a-InGaZnO₄ (cooling rate 270 K/ps), Ga atom (bonded to 5 O; 3.68 Å from the defect) at interstitial H (charge +1; as a hydroxyl; nearest metals Zn at 2.3 Å, In at 2.6 Å, Ga at 2.6 Å, Zn at 2.7 Å and In at 3.0 Å) by HSE06 on r2SCAN geometries (remark: such values missed their lab check; a learned potential made the glass) → ⁷¹Ga quadrupole coupling constant (C_Q) -10.0 MHz
amorphous ternary oxide containing gallium and zinc in a mole ratio of 5 to 1, Ga atom (bonded to 5 O; 2.75 Å from the defect) at an O vacancy holding one H (charge -1; as H on metal; the missing O was bonded to 3 Ga; nearest metals Ga at 1.5 Å, Ga at 1.7 Å, Ga at 2.1 Å, Ga at 3.2 Å and Ga at 3.4 Å) by HSE06 on r2SCAN geometries (remark: such values missed their lab check; a learned potential made the glass; metals trap two of the electrons, and in HSE06 such forms are almost never as stable as charge +1) → ⁷¹Ga quadrupole coupling constant (C_Q) 19.5 MHz
amorphous multicomponent oxide with In, Ga and Zn cations in a mole ratio of 2:2:1, Ga atom (with a share of the trapped electrons; neighbours O at 1.85, 1.87 and 1.91 Å; nearest metal In at 2.69 Å; 5.87 Å from the defect) at interstitial H (charge -1; as a hydroxyl; nearest metals Zn at 2.5 Å, In at 2.6 Å, In at 2.6 Å, Zn at 2.9 Å and Ga at 3.0 Å) by LAK on r2SCAN geometries (remark: such values missed their lab check; a learned potential made the glass; metals trap two of the electrons, and in HSE06 such forms are almost never as stable as charge +1; includes a lasting rearrangement of the glass) → ⁷¹Ga quadrupole coupling constant (C_Q) -17.2 MHz, EFG asymmetry parameter η 0.55
Ga₂O₃ in the amorphous state, Ga atom (bonded to 4 O; to 5 O without the defect; 2.30 Å from the defect) at an O vacancy holding one H (charge +1; as H on metal; the missing O was bonded to 4 Ga; nearest metals Ga at 1.8 Å, Ga at 2.1 Å, Ga at 2.2 Å, Ga at 2.3 Å and Ga at 3.4 Å) by LAK on r2SCAN geometries (remark: such values missed their lab check; a learned potential made the glass) → ⁷¹Ga quadrupole coupling constant (C_Q) -17.0 MHz
amorphous multicomponent oxide with In, Ga and Zn cations in a mole ratio of 2:1:1, Ga atom (bonded to 4 O; 3.80 Å from the defect) at an O vacancy holding two H (charge +2; as one H on metal and a hydroxyl; the missing O was bonded to 3 In and 1 Zn; nearest metals Zn at 1.8 Å, In at 2.1 Å, In at 2.4 Å, In at 2.4 Å and Ga at 3.8 Å) by LAK on r2SCAN geometries (remark: such values missed their lab check; a learned potential made the glass) → ⁷¹Ga quadrupole coupling constant (C_Q) 25.7 MHz
amorphous Ga-Zn oxide (Ga:Zn = 1:1), Ga atom (bonded to 4 O; 3.61 Å from the defect) at interstitial H (charge -1; as a hydroxyl; nearest metals Ga at 2.4 Å, Zn at 2.4 Å, Zn at 2.7 Å, Zn at 3.1 Å and Zn at 3.2 Å) by r2SCAN (remark: such values missed their lab check; a learned potential made the glass; metals trap two of the electrons, and in HSE06 such forms are almost never as stable as charge +1; includes a lasting rearrangement of the glass) → ⁷¹Ga quadrupole coupling constant (C_Q) 14.3 MHz, EFG asymmetry parameter η 0.70
amorphous multicomponent oxide with In, Ga and Zn cations in a mole ratio of 1:3:2, Ga atom (bonded to 5 O; 3.18 Å from the defect) at an O vacancy holding one H (charge -1; as H on metal; the missing O was bonded to 1 Ga and 3 Zn; nearest metals Ga at 1.6 Å, Zn at 1.6 Å, Ga at 2.0 Å, Ga at 3.2 Å and Ga at 3.3 Å) by r2SCAN (remark: such values missed their lab check; a learned potential made the glass; it may ionize in a larger cell; metals trap two of the electrons, and in HSE06 such forms are almost never as stable as charge +1) → ⁷¹Ga quadrupole coupling constant (C_Q) 17.2 MHz, EFG asymmetry parameter η 0.86
amorphous multicomponent oxide with In, Ga and Zn cations in a mole ratio of 5:1:6, Ga atom (bonded to 5 O; 3.75 Å from the defect) at an O vacancy (charge +2; the missing O was bonded to 3 In and 1 Zn; nearest metals In at 2.4 Å, In at 2.5 Å, Zn at 2.7 Å, In at 2.9 Å and Zn at 3.1 Å) by HSE06 on r2SCAN geometries (remark: such values missed their lab check; a learned potential made the glass) → ⁷¹Ga quadrupole coupling constant (C_Q) -6.0 MHz